{"compound": "gas-phase dissociative ionization e⁻ + ZrCl3(SMe) → ZrCl3 + SMe⁺ (rearranged) + 2 e⁻", "method": "CCSD(T)//ωB97X-D3(BJ)", "remark": "not checked against measurements", "thermochemical threshold energy at 0 K [eV]": 11.48}
{"compound": "reaction Mo((CH3)3CN)2(N(CH3)2)2* → Mo((CH3)3CN)2(CH3NCH2)(N(CH3)2)* + H* on Si-terminated tetragonal MoSi2(112) precovered with 4.8 Cl per nm²", "system": "slab area 1.65 × 10⁻¹⁴ cm² per cell", "method": "RPBE//rev-vdW-DF2", "remark": "the surface itself rearranges; the layer rearranges into a higher form than its reference, and a lower one may exist; the reactant is unbound in this method, so this means little", "activation barrier from the adsorbed reactant [eV]": 3.02}
{"compound": "alpha-quartz SiO2", "space_group": "#154", "system": "Cu_i-Ga_Si pair, charge +1, spin 1/2, about C1 symmetry, nucleus: O with 1 Si at 1.64 Å, 1 Ga at 1.90 Å and 1 Cu at 1.97 Å, 1.97 Å from the atom with the most spin", "method": "DD-PBE0 on HSE06 geometries", "isotropic ¹⁷O hyperfine coupling a [MHz]": -45.0, "axial ¹⁷O hyperfine coupling b (A∥ = a + 2b) [MHz]": -10.5, "quadrupole coupling eQVzz/h of ¹⁷O [MHz]": 4.93, "net spin on the atom (in its Voronoi cell) [electrons]": 0.053}
{"compound": "FeF3(01-12) at its fivefold site", "system": "reaction Fe(hfac)* + F* + Hhfac(g) → Fe(hfac)2* + HF(g) at a top Fe atom (originally bonded to 5 F), 1.33 nm² cell", "method": "HSE06-D3(BJ)//r2SCAN+rVV10", "remark": "not checked against measurements; a state may be metastable; crowded by its periodic images", "reaction energy of the ligand's uptake [eV]": 1.48}
{"compound": "the intermediate in the aqueous cleavage of the Ti-N bond of Ti(OH)3-NH2 (a cluster model of the oxidised surface of a nitride of Ti) by HCl", "system": "3 further explicit waters, etchant at 1 mol/L, its parts already together, a path on which the metal first binds the new group; at this point: with the bond whole and a new group other than water on the metal", "method": "ωB97M-V/SMD//B3LYP-D4", "Ti-N Wiberg bond order (bond to the leaving group)": 0.39, "intrinsic atomic orbital charge on the central Ti [e]": 1.31, "intrinsic atomic orbital charge on the leaving N [e]": -0.78, "Ti-Cl Wiberg bond order (new bond)": 0.53}
{"compound": "o-phase Hf0.5Zr0.5O2(100) on an amorphous SiO2 layer", "system": "Si atom (bonded to 3 O at 1.62 to 2.17 Å and 1 H at 1.64 Å; bonded to the added H; 0.2 Å into the amorphous SiO2 from the interface) at an O vacancy with added 2 H (charge -2; 0.1 Å into the amorphous SiO2 from the interface) in a stack", "method": "HSE06 hybrid DFT", "remark": "one small model of the interface; the alloy is an ordered stand-in", "intrinsic-atomic-orbital (IAO) charge of Si (ground state) [e]": 0.99}
{"compound": "(Mg, Ta):HfO2, antipolar orthorhombic Pbca, Mg/(all cations) = 3.12%, Ta/(all cations) = 6.25%", "system": "fully relaxed, single Hf29Ta2MgO64 SQS", "method": "r2SCAN meta-GGA", "remark": "not checked against measurements", "shortest edge of the pseudocubic cell [Å]": 4.994, "middle edge of the pseudocubic cell [Å]": 5.053, "longest edge of the pseudocubic cell [Å]": 5.218}
{"compound": "monoclinic ZrO2", "space_group": "P21/c", "system": "Al on Zr's site next to N on O's site, charge +1, spin 1/2, on the O site with 3 Zr at a mean 2.09 Å, about C1 symmetry, nucleus: O with 3 Zr at 2.11 to 2.23 Å and 1 Al at 2.41 Å, 2.7 Å from the atom with the most spin", "method": "PBEsol on HSE06 geometries", "remark": "this charge is never the stable one", "isotropic ¹⁷O hyperfine coupling a [MHz]": -5.96, "axial ¹⁷O hyperfine coupling b (A∥ = a + 2b) [MHz]": -4.87, "quadrupole coupling eQVzz/h of ¹⁷O [MHz]": -0.26, "net spin on the atom (in its Voronoi cell) [electrons]": 0.030}
{"compound": "pristine β-Ga2O3(010)", "system": "etch step *GaBr2 + HBr(g) → *GaBr2-Br + H (on 1 O) (HBr splitting its H-Br bond; once the site has reacted with 2 HBr), simulation box with 1.37 nm² in-plane area", "method": "RPBE//r2SCAN+rVV10", "remark": "not checked against measurements; the surface is metastable, as it has a lower form", "adsorption energy before reaction (negative if bound) [eV]": 0.13}
{"compound": "Nb (110) surface, no adsorbates", "system": "etch step CH3F(g) → CH3 (on 3 Nb) + F (on 3 Nb) (CH3F breaking its C-F bond), periodic surface cell, 1.23 nm² in area", "method": "RPBE//r2SCAN+rVV10", "remark": "not checked against measurements", "adsorption energy before reaction (negative if bound) [eV]": 0.08, "reaction energy (from the separated reactants to the product) [eV]": -2.58}
{"compound": "SiH3SiHSiH3(ads) on (Ni,Si)-terminated NiSi(111) with Cl preadsorbed at 6.9 nm⁻²", "system": "slab area 1.16 × 10⁻¹⁴ cm² per cell", "method": "rev-vdW-DF2", "shortest bond from adsorbate Si to surface Si [Å]": 2.38, "shortest bond from adsorbate Si to surface Ni [Å]": 2.47, "shortest bond from adsorbate H to surface Ni [Å]": 1.64, "longest Si-H bond length within the adsorbate [Å]": 1.61, "Si-Si bond length within the adsorbate [Å]": 2.37}
{"compound": "rutile TiO2", "space_group": "P42/mnm", "system": "Ru on Ti's site, charge +3, spin 1/2, about Cs symmetry, nucleus: Ru with 6 O at 1.74 to 2.13 Å, part of the defect and with the most spin", "method": "r2SCAN on HSE06 geometries", "net spin on the atom (in its Voronoi cell) [electrons]": 0.699}
{"compound": "zinc blende AlN with Li on 16.7% of the cation sites and Ta on 16.7% of the cation sites", "system": "stress-free, one quasi-random Al32Li8Ta8N48 cell", "method": "r2SCAN+rVV10", "volume per cation site [Å³]": 22.32}
{"compound": "bixbyite Y2O3", "system": "Va_O-Ca_Y pair, charge 0, spin 1/2, on the Y site with 6 O at a mean 2.28 Å, about C1 symmetry, nucleus: Y with 5 O at 2.22 to 2.30 Å, with the most spin", "method": "PBEsol on HSE06 geometries", "net spin on the atom (in its Voronoi cell) [electrons]": 0.217}
{"compound": "H_i defect in amorphous In-Ga-Sn-Zn oxide (In:Ga:Sn:Zn = 2:1:1:2)", "method": "HSE06 hybrid DFT", "remark": "a learned potential made the glass; not checked against measurements; the RPA puts such levels lower in energy", "standard deviation over samples of the transition level (+1/-1, between each charge's most stable site, counting only the hydride at -1) [eV]": 0.18}
{"compound": "gas-phase protonolysis TS for VCl4 + (CH3)3CNH2 → V((CH3)3CNH)Cl3 + HCl", "system": "doublet pathway", "method": "ωB97X-D3(BJ)", "magnitude of the imaginary frequency [cm-1]": 910, "total Hirshfeld charge on the first reactant's atoms [e]": -0.23, "net spin population on the first reactant's atoms": 1.02}
{"compound": "wurtzite GaN", "space_group": "P63mc", "system": "Sc on Ga's site next to a vacancy of Ga, charge -2, spin 1/2, about C1 symmetry, nucleus: N with 3 Ga at 1.92 to 1.93 Å, with the most spin", "method": "HSE06 hybrid DFT", "net p spin on the atom (in its PAW sphere) [electrons]": 0.544}
{"compound": "amorphous In-Zn oxide (In:Zn = 1:5)", "system": "O atom (bonded to 1 In and 3 Zn at 1.84 to 2.16 Å), defect-free, quenched sample 3", "method": "r2SCAN with semicore states", "remark": "such values missed their lab check; a learned potential made the glass", "quadrupole coupling C_Q of ¹⁷O [MHz]": 1.29}
{"compound": "a-GeSe2", "system": "reaction Ge-Se + HCl → Ge-Cl + H-Se of one molecule with one Ge-Se bond, for one representative 2.35 Å Ge–Se bond, attacked Ge coordinated by 4 Se, leaving Se by 2 Ge, Ge–Se–Ge angle 107°", "method": "transition-state theory on r2SCAN+rVV10", "remark": "not checked against measurements; a learned potential made the glass; may be several orders of magnitude too high; the highest of 2 saddles; no tunnelling or back reaction", "log10 of the rate constant in s⁻¹ (once the molecule is beside the bond, 25 °C)": -0.7, "log10 of the rate per bond in s⁻¹ (in equilibrium with the gas at 1 bar, 25 °C)": -13.7}
{"compound": "W", "space_group": "#229", "system": "(701) facet, miscut from (100), without reconstruction", "method": "RPBE on rescaled PBEsol geometries", "remark": "not checked against measurements", "work function [eV]": 3.93, "measured": "W (Im-3m): work function = 4.63 eV"}
{"compound": "cleavage of the Zn–O bond in the Zn(OH)(H2O)2–OIn(OH)2(H2O) cluster (a model of In, Ga, Zn or Sn oxide, e.g. IGZO or ITO) by aqueous HF2⁻", "system": "3 extra explicit H2O, [etchant] = 1 M, incoming ligand coordinates to the metal first", "method": "LC-ωPBE-D3(BJ)/SMD//B3LYP-D4", "remark": "this method missed its lab check; the change with temperature is unreliable; the metal has fewer neighbors than in many solids, so may react far more easily than its film; the metal may hold too few waters; ωB97M-V's barriers on metals are below measured ones; forms with a further bridge, which can be much lower, were left out", "log10 of the Eyring rate per bond in s⁻¹ (80 °C, 1 mol/L of etchant)": 8.1}
{"compound": "an O vacancy with added H near the interface of amorphous Al2O3 on amorphous In3GaZn2O8", "system": "1.3 Å into the amorphous Al2O3 from interface 1", "method": "HSE06 hybrid DFT", "remark": "one site in one model; the defect moves or rebonds away from this site; a lower state of another sort isn't counted; a lower structure may be missing; the passivant doesn't stay bonded at the defect; includes a wider rearrangement of the stack; not checked against measurements", "binding energy (positive if bound) relative to a free H atom (Fermi level at mid-gap of amorphous In3GaZn2O8) [eV]": 4.42, "binding energy (positive if bound) relative to a free H atom (Fermi level at the CBM of amorphous In3GaZn2O8) [eV]": 3.29}
{"compound": "rock salt Al0.67Sc0.33N with C on 4.17% of the anion sites and O on 4.17% of the anion sites", "system": "fully relaxed, single Al32Sc16C2N44O2 SQS", "method": "HSE06 on r2SCAN+rVV10 geometries", "remark": "the same calculation in r2SCAN+rVV10 missed its lab check", "energy relative to the wurtzite phase [meV per formula unit]": 126.6}
{"compound": "ZrO2:Sn (6.25 cat%) in the monoclinic P21/c phase", "system": "lattice-matched to the polar phase's (111) plane under 0% biaxial strain, own minimum-energy orientation, cation disorder from a single Zr30Sn2O64 SQS", "method": "HSE06 on r2SCAN+rVV10 geometries", "remark": "not checked against measurements; the monoclinic phase is strongly distorted", "energy relative to the polar Pca21 film [meV per formula unit]": 0.0}